Computed values

Within hybrid DFT (HSE06), the (010) facet of NbVSb₄ (niobium vanadium antimonide) (Cm) (7.2 Å thick film) is found to have a calculated electronic band gap of 0.00 eV.